Computed values

formula & case & method & remark & result \\
\hline
amorphous InGaZnO4 (cooled at 3 K/ps) & Ga atom (with a share of the trapped electrons; neighbours O at 1.88, 1.89 and 1.92 Å; nearest metal Ga at 2.60 Å; 1.68 Å from the defect) at an O vacancy holding one H (charge -1; as H on metal; the missing O was bonded to 1 In, 1 Ga and 2 Zn; nearest metals Ga at 1.2 Å, Ga at 1.7 Å, Ga at 2.8 Å, Zn at 3.0 Å and In at 3.3 Å) & HSE06 on r²SCAN geometries & such values missed their lab check; a learned potential made the glass; it may ionize in a larger cell; metals trap two of the electrons, and in HSE06 such forms are almost never as stable as charge +1 & quadrupole coupling C_Q of ⁷¹Ga -20.9 MHz; field-gradient asymmetry η 0.51 \\
amorphous mixed oxide of indium, gallium and zinc in the atomic proportions 1:3:2 & Ga atom (bonded to 4 O; 3.16 Å from the defect) at an O vacancy holding one H (charge -1; as H on metal; the missing O was bonded to 1 Ga and 3 Zn; nearest metals Ga at 1.6 Å, Zn at 1.6 Å, Ga at 2.0 Å, Ga at 3.2 Å and Ga at 3.3 Å) & LAK on r²SCAN geometries & such values missed their lab check; a learned potential made the glass; it may ionize in a larger cell; metals trap two of the electrons, and in HSE06 such forms are almost never as stable as charge +1; the sign means little, as η is near 1 & quadrupole coupling C_Q of ⁷¹Ga -9.8 MHz \\
amorphous In-Ga-Zn oxide (In:Ga:Zn = 1:1:2) & Ga atom (bonded to 4 O; 2.30 Å from the defect) at an O vacancy holding two H (charge +2; as one H on metal and a hydroxyl; the missing O was bonded to 2 In and 2 Zn; nearest metals Zn at 1.8 Å, In at 2.1 Å, In at 2.4 Å, Zn at 3.0 Å and Ga at 3.4 Å) & HSE06 on r²SCAN geometries & such values missed their lab check; a learned potential made the glass & quadrupole coupling C_Q of ⁷¹Ga 11.0 MHz \\
amorphous In-Ga-O with In:Ga = 1:5 & Ga atom (bonded to 4 O; to 5 O without the defect; 2.13 Å from the defect) at an O vacancy (charge 0; the missing O was bonded to 3 Ga; nearest metals Ga at 1.5 Å, Ga at 1.8 Å, Ga at 2.1 Å, Ga at 3.2 Å and Ga at 3.5 Å) & HSE06 on r²SCAN geometries & such values missed their lab check; a learned potential made the glass & quadrupole coupling C_Q of ⁷¹Ga -21.2 MHz \\
amorphous In-Ga-Zn oxide (In:Ga:Zn = 1:2:1) & Ga atom (bonded to 4 O at 1.82 to 1.94 Å), defect-free, quenched sample 4 & LAK on r²SCAN geometries & such values missed their lab check; a learned potential made the glass & quadrupole coupling C_Q of ⁷¹Ga 17.8 MHz \\
amorphous mixed oxide of indium, gallium and zinc in the atomic proportions 1:3:6 & Ga atom (bonded to 4 O at 1.82 to 1.86 Å), undefected host, quenched structure no. 2 & HSE06 on r²SCAN geometries & such values missed their lab check; a learned potential made the glass & quadrupole coupling C_Q of ⁷¹Ga 12.0 MHz \\
amorphous Ga$_{2}$O$_{3}$ (a-Ga$_{2}$O$_{3}$) & Ga atom (bonded to 4 O at 1.84 to 1.90 Å), undefected host, quenched structure no. 1 & LAK on r²SCAN geometries & such values missed their lab check; a learned potential made the glass & quadrupole coupling C_Q of ⁷¹Ga 15.7 MHz \\